Simulation summary

compound; symmetry; case; functional; magnetic moment of Ti (in the lowest state) [μB]; relaxation volume (in the lowest state) [Å³]; shortest Ti-Ru distance (in the lowest state) [Å]; shortest Ti-Si distance (in the lowest state) [Å]
RuSi; No. 221; migration of the titanium interstitial; r2SCAN meta-GGA; 0; 27.8; 2.60; 2.71